Ca₃Ir₄Ga₇ (C2/m) was studied in DFT (r2SCAN), where its average volume per atom equals 18.3 Å^3/atom.
Ce₃NiPt₂InSn₂ (Amm2) was studied in DFT (r2SCAN), where its average volume per atom equals 22.5 Å^3/atom.
BaSbO₃ (C2/m) was studied in DFT (r2SCAN), where its average volume per atom equals 15.3 Å^3/atom.
Within DFT (r2SCAN), La₅Au₂C₂ (Pbam) is found to have an average volume per atom of 26.3 Å^3/atom.
Cs₂As₃ (Fmmm) was studied in r2SCAN+rVV10, where its average volume per atom equals 38.8 Å^3/atom.
Within r2SCAN+rVV10, Li₃Tl₃ZnBr₈ (R-3m) is found to have an average volume per atom of 27.8 Å^3/atom.
Sr₄GaMoO₈ (Cmmm) was studied in r2SCAN+U, where its average volume per atom equals 13.8 Å^3/atom.
La₂Cu₁₅Zn₂ (R-3m) was studied in DFT (r2SCAN), where its average volume per atom equals 14.2 Å^3/atom.